First-principles data

Calculations on an In atom (with a share of the trapped electrons; neighbours O at 2.16, 2.22, 2.23 and 2.26 Å; nearest metal Zn at 2.95 Å; 2.74 Å from the defect) at interstitial H (charge -1; as a hydroxyl; nearest metals In at 2.6 Å, In at 2.7 Å, In at 2.9 Å, Ga at 3.1 Å and In at 3.3 Å) in low-density non-crystalline InGaZnO4 (mass density 5.53 g/cm³) with LAK ΔSCF on r²SCAN geometries (remark: not checked against measurements; a learned potential made the glass; metals trap two of the electrons, and in HSE06 such forms are almost never as stable as charge +1; without the cell's charged background, about 0.2 eV higher per unit of positive charge) yield an EB(In 3d) − ⟨EB(In 3d, defect-free film)⟩ of -0.35 eV.
With PBEsol ΔSCF on r²SCAN geometries, we obtain for In-site Ti in cubic indium sesquioxide (charge +1, on the In site with 6 O at 2.13 to 2.23 Å, atom: In with 6 O at 2.16 to 2.28 Å, 3.4 Å from the defect) (remark: such values missed their lab check, which had only other elements) an In 3d BE shift referenced to the same crystallographic site in the pristine host of 0.38 eV and a ΔEB(In 3d) relative to the perfect-crystal In site average of 0.34 eV.
With r²SCAN ΔSCF, we obtain for an In atom (with a share of the trapped electrons; neighbours O at 2.12, 2.18, 2.31 and 2.33 Å; nearest metal In at 3.03 Å; 3.92 Å from the defect) at interstitial H (charge -1; as a hydroxyl; nearest metals In at 2.6 Å, In at 2.6 Å, In at 2.8 Å, In at 2.9 Å and In at 3.0 Å) in amorphous mixed oxide of indium, gallium and zinc in the atomic proportions 10:1:1 (remark: not checked against measurements; a learned potential made the glass; it may ionize in a larger cell; metals trap two of the electrons, and in HSE06 such forms are almost never as stable as charge +1; includes a lasting rearrangement of the glass; without the cell's charged background, about 0.2 eV higher per unit of positive charge) an EB(In 3d) − ⟨EB(In 3d, defect-free film)⟩ of -0.27 eV.
Calculations on an In atom (neighbours O at 2.03, 2.03, 2.09, 2.34 and 2.40 Å; nearest metal Ga at 3.03 Å; 3.08 Å from the defect) at interstitial H (charge +1; as a hydroxyl; nearest metals Zn at 2.4 Å, In at 2.7 Å, In at 2.9 Å, In at 2.9 Å and In at 2.9 Å) in amorphous mixed oxide of indium, gallium and zinc in the atomic proportions 5:1:3 with HSE06 ΔSCF on r²SCAN geometries (remark: not checked against measurements; a learned potential made the glass; includes a lasting rearrangement of the glass; without the cell's charged background, about 0.2 eV higher per unit of positive charge) yield an EB(In 3d) − ⟨EB(In 3d, defect-free film)⟩ of 0.25 eV.
Calculations on an In atom (neighbours O at 2.06, 2.08, 2.12, 2.12 and 2.62 Å; nearest metal Zn at 3.00 Å; 2.59 Å from the defect) at an O vacancy (charge +2; the missing O was bonded to 2 In and 1 Zn; nearest metals In at 2.6 Å, In at 2.6 Å, Zn at 2.9 Å, Ga at 3.1 Å and In at 3.5 Å) in amorphous mixed oxide of indium, gallium and zinc in the atomic proportions 3:1:1 with LAK ΔSCF on r²SCAN geometries (remark: not checked against measurements; a learned potential made the glass; includes a lasting rearrangement of the glass; without the cell's charged background, about 0.2 eV higher per unit of positive charge) yield an EB(In 3d) − ⟨EB(In 3d, defect-free film)⟩ of 0.04 eV.
With HSE06 ΔSCF on r²SCAN geometries, we obtain for an In atom (neighbours O at 2.04, 2.06, 2.09 and 2.23 Å; H at 1.87 Å; nearest metal Ga at 3.00 Å; 1.87 Å from the defect) at an O vacancy holding one H (charge +1; as H on metal; the missing O was bonded to 3 In; nearest metals In at 2.0 Å, In at 2.1 Å, In at 2.5 Å, Ga at 3.2 Å and In at 3.5 Å) in amorphous indium gallium oxide with an atomic In:Ga ratio of 1:1 (remark: not checked against measurements; a learned potential made the glass; without the cell's charged background, about 0.2 eV higher per unit of positive charge) an EB(In 3d) − ⟨EB(In 3d, defect-free film)⟩ of 0.15 eV.
With LAK ΔSCF on r²SCAN geometries, we obtain for an In atom (neighbours O at 2.12, 2.12, 2.20 and 2.20 Å; H at 1.84 Å; nearest metal Ga at 3.19 Å; 1.84 Å from the defect) at an O vacancy holding two H (charge +2; as one H on metal and a hydroxyl; the missing O was bonded to 2 In, 1 Ga and 1 Zn; nearest metals In at 2.0 Å, In at 2.2 Å, Ga at 2.2 Å, Zn at 2.9 Å and Ga at 3.4 Å) in amorphous In-Ga-Zn oxide (In:Ga:Zn = 3:1:2) (remark: not checked against measurements; a learned potential made the glass; without the cell's charged background, about 0.2 eV higher per unit of positive charge) an EB(In 3d) − ⟨EB(In 3d, defect-free film)⟩ of 0.53 eV.
With PBEsol ΔSCF on HSE06 geometries, we obtain for an In atom (bonded to 4 O at 2.03 to 2.49 Å and 1 N at 2.09 Å; bonded to the added N; at the interface) at an O vacancy with added N (charge -1; 0.9 Å into the amorphous InGaZnO4 from the interface) in a stack of amorphous SiO2/amorphous InGaZnO4 heterostructure (remark: atoms' shifts narrowly missed their lab check; one small model of the interface) an In 3d core-level shift relative to the same atom in the defect-free structure of -0.81 eV, an initial-state part of the defect-induced In 3d BE shift (same atom, with vs. without the defect) of -0.69 eV and a core-hole screening contribution to the In 3d shift with respect to the same atom in the absence of the defect of -0.12 eV.